crystal  space group  case  functional  remark  result
NbCoAl  Pnma  (010) surface, 5.8 Å film  HSE06 hybrid DFT  -  N(E) within ~0.2 eV of EF 0.436 states/eV per atom
AlTiSiN  P63mc  -  r2SCAN-L  -  N(E) within ~0.2 eV of EF 0.598 states/eV per atom
ordered Ta0.5Nb0.5NiAl2  No. 8  -  DFT (PBEsol)  -  N(E) within ~0.2 eV of EF 0.750 states/eV per atom; shear modulus (VRH average) 54.18 GPa; Hill Young's modulus EH 145.3 GPa; Poisson's ratio (Voigt–Reuss–Hill average) 0.341; isotropic aggregate VP 5.588 km s⁻¹; aggregate shear-wave velocity VS 2.745 km s⁻¹
Nb2S5SeW  No. 8  sheet, 2-layer-thick film  HSE06+D3(BJ)  -  N(E) within ~0.2 eV of EF 0.478 states/eV per atom
Pt6Ni5Al  C2/m  (100) surface, 12.9 Å film  PBEsol+DMFT  -  largest local d moment surviving at long times in the paramagnet 0.527 μB; instantaneous d-shell moment (maximum over sites) 1.069 μB; quasiparticle mass enhancement 2.006
Sr2AsCl  R-3m  -  DFT-LDA  -  formation energy -1.94 eV per atom
Sc3NO3  P21/m  C substituting for N, 1 in 4  r2SCAN meta-GGA  -  lattice parameter a 5.982 Å; b 3.167 Å; unit-cell parameter c 8.721 Å; doped-site bond distance d_avg, averaged over the 5 nearest neighbours 2.238 Å; atomic volume change ΔΩ/Ω0 1.068 %
HfO10V2W  No. 75  neutral missing oxygen atom (Va_O) (next to 1 V), periodic cell with 28 atoms  mBEEF  -  calculated largest spacing between adjacent energy levels near the Fermi level 1.036 eV; calculated electronic gap between occupied and empty levels 0.517 eV
AlCoIrTi(110) surface  No. 99  4.3 Å thin film  HSE03  doubtful: it includes the strain energy of another functional's geometry  specific surface energy 1.99 J/m^2
MgRb2SnTe4  No. 121  -  r2SCAN meta-GGA  -  formation energy -0.93 eV per atom
Al3Pt2Rh(110) surface  No. 123  10.3 Å thin film  optB88-vdW  -  E_vac − EF 4.81 eV
Sc3Ru2Ni  P4/mmm  (110) surface, 9.0 Å film  SevenNet-0 (machine-learned potential)  -  specific surface energy 1.46 J/m^2
ordered Rb0.5Li0.5Cl(100) surface  No. 63  4.1 Å thin film  DFT-LDA  doubtful: it includes the strain energy of another functional's geometry  specific surface energy 0.37 J/m^2
ordered Hf0.6Ti0.4Se2  -  tantalum substitutional on hafnium (TaHf) (site 2 of 2) in a sheet, substituted fraction x = 1/6  DFT (PBEsol)  -  lattice parameter a 3.587 Å; b 15.62 Å; out-of-plane distance between the outermost atoms 3.254 Å; doped-site bond distance d_avg, averaged over the 6 nearest neighbours 2.586 Å; areal strain based on area per atom -1.678 %
Mg2Ge2PSb2As  C2  -  PET-OMat-S (machine-learned potential)  -  formation energy -0.14 eV per atom
ordered Cd0.375Hg0.5Zn0.125S  No. 6  neutral missing sulfur atom (VS) (site 3 of 8), 32-atom simulation cell, with respect to the elemental phases  r2SCAN meta-GGA  -  formation energy 1.67 eV